| Crystal | Space group | Functional | Remark | Result |
|---|---|---|---|---|
| K2MgPt2O6 | C2/m, no. 12 | DFT (r2SCAN) | - | conduction-band effective mass 1.90 m₀ |
| C14H20Cl4N2O4U | P-1, no. 2 | r2SCAN+rVV10 | - | C24 0.7 GPa; C25 0.0 GPa; C26 -2.6 GPa; C34 -1.8 GPa; C35 -0.7 GPa; C36 -1.9 GPa |
| Cs2HgSBr6 | I4/mmm, no. 139 | r2SCAN+rVV10 | - | hull distance 42 meV/atom; atomization energy per atom 2.42 eV/atom; calculated density 4.73 g/cm³; DFT+SOC formation energy -0.995 eV/atom |
| Ba4AsPI2 | P2/m, no. 10 | r2SCAN+rVV10 | - | b-axis hole mass m_h,b 2.4 m₀; hole effective mass at 12° from the normal to the bc plane 5.4 m₀; effective mass of holes at 12° to the c-axis 9.5 m₀ |
| LiIrIn2 | Fm-3m, no. 225 | DFT (r2SCAN) | metallic, and in good metals electrons carry most of the heat | electronic part of the thermal conductivity at room temperature derived from the electrical resistivity via the W–F law 79 W m⁻¹ K⁻¹; B/G 2.77; longitudinal speed of sound 4.08 km/s; transverse acoustic velocity 2.02 km/s; average sound velocity 2.26 km/s; Debye temp. 262 K; minimal lattice thermal conductivity (k_min) 0.68 W m⁻¹ K⁻¹ |
| Mn2AtBr3 | P-3m1, no. 164 | r2SCAN+U+rVV10 | - | E_form -1.08 eV/atom |
| Sr2Ir4Ge3Sb | P-4m2, no. 115 | DFT (r2SCAN) | - | imaginary part of the interband dielectric function at 0.5 eV 46; imaginary part of the interband dielectric function at 0.75 eV 41; imaginary part of the interband dielectric function at 1 eV 32; imaginary part of the interband dielectric function at 1.25 eV 24; imaginary part of the interband dielectric function at 1.5 eV 34; imaginary part of the interband dielectric function at 2 eV 16 |
| BaHgSe2 | Pmc2_1, no. 26 | r2SCAN+rVV10 | - | mean Bader charge on barium atoms 1.47 e; mean Bader charge on mercury atoms 0.34 e; mean Bader charge on selenium atoms -0.90 e |
| Nb3MoMn8 | P1, no. 1 | DFT (r2SCAN) | metallic, and in good metals electrons carry most of the heat | B/G 1.22; longitudinal speed of sound 5.59 km/s; transverse acoustic velocity 3.50 km/s; average sound velocity 3.85 km/s; Debye temp. 472 K; minimal lattice thermal conductivity (k_min) 1.2 W m⁻¹ K⁻¹ |
| C18H24N6O6S2 | P-1, no. 2 | r2SCAN+rVV10 | - | E_form -0.34 eV/atom |
| Sr4AsNTe | Cmcm | r2SCAN+rVV10 | - | hull distance 13 meV/atom; atomization energy per atom 3.97 eV/atom; calculated density 4.57 g/cm³; DFT+SOC formation energy -1.381 eV/atom |
| V6CoAu | Pm-3, no. 200 | DFT (r2SCAN) | - | G 95.6 GPa; Young's modulus E 243 GPa; Poisson's ratio (μ) 0.27; calculated density 8.71 g/cm³; B 176 GPa; universal elastic anisotropy (A_U) 0.36 |